Computed values

At the DFT (r2SCAN) level, an In atom (bonded to 6 O; 3.69 Å from the defect) at interstitial H (charge -1; as H on metal; nearest metals Zn at 1.7 Å, Zn at 1.9 Å, In at 2.2 Å, Ga at 2.7 Å and Ga at 3.1 Å) in amorphous InGaZnO4 (cooled at 3 K/ps) (remark: not checked against measurements; a learned potential made the glass; usually not the lowest form at this charge; includes a lasting rearrangement of the glass; without the cell's charged background, about 0.2 eV higher per unit of positive charge; with the core hole its sign may differ) shows an In 1s XPS binding energy shift (initial-state approximation) referenced to the mean of all In sites in the defect-free film of -0.49 eV and an initial-state chemical shift of the In 1s XPS binding energy from the same atom's defect-free value of 0.00 eV.